* amorphous InGaZnO_x (In/Ga/Zn molar ratio 1/3/2), O atom (bonded to 2 In and 2 Ga; 2.89 Å from the defect) at an O vacancy holding one H (charge -1; as H on metal; the missing O was bonded to 1 In, 1 Ga and 2 Zn; nearest metals Zn at 1.4 Å, Ga at 1.6 Å, Zn at 2.3 Å, In at 2.4 Å and Ga at 3.4 Å): HSE06 on r2SCAN geometries (remark: such values missed their lab check; a learned potential made the glass; it may ionize in a larger cell; metals trap two of the electrons, and in HSE06 such forms are almost never as stable as charge +1) quadrupole coupling C_Q of ¹⁷O 1.65 MHz
* oxygen vacancy (V_O) close to the interface between amorphous HfO2 and amorphous Al2O3, interface 2, depth 0.5 Å into a-Al2O3, CN(Al) = 2, CN(Hf) = 1: DFT-HSE06 (remark: one site in one model; a nearby site is lower; a lower state of another sort isn't counted; not converged with the cell's size; a lower structure may be missing; this method missed its lab check) effective correlation energy U (charge +1) -0.21 eV
* bixbyite In2O3 (Ia-3), N atom occupying an O lattice site, charge-state-specific ground-state geometry: DFT-HSE06 (remark: not checked against measurements) relaxation volume (charge +2, Fermi level at the valence band top) 6.9 Å³, relaxation volume (charge +2, Fermi level at the conduction band bottom) 18.8 Å³
* Cl interstitial in an amorphous In-Zn mixed oxide (In:Zn = 2:1 by moles of metal), EF = E_CBM, μ = ½E(Cl2): DFT-HSE06 (remark: a learned potential made the glass; not checked against measurements) standard deviation over sites of the formation energy (charge -1) 0.35 eV